First-principles data

| Crystal | Case | Method | Remark | Result |
|---|---|---|---|---|
| reaction Ru(EtCp)2* → Ru(cyclo[C(CH2CH3)CCHCHCH])(EtCp)* + H* on Ru(10-15) | - | r2SCAN+rVV10//rev-vdW-DF2 | this method puts whole depositions too far uphill | ΔEr (each adsorbed species calculated separately) -2.35 eV |
| B in place of one Ti atom 0.2 Å below the TiN(100) surface | B moves off-site on relaxation | RPBE on rescaled rev-vdW-DF2 geometries | the same calculation in rev-vdW-DF2 missed its lab check on pure metals; run without spin, though it may be magnetic; reference state: run without spin, though it may be magnetic | segregation energy E_seg with respect to the same type of site at a depth of 4.2 Å (negative if this site is favoured) -0.28 eV |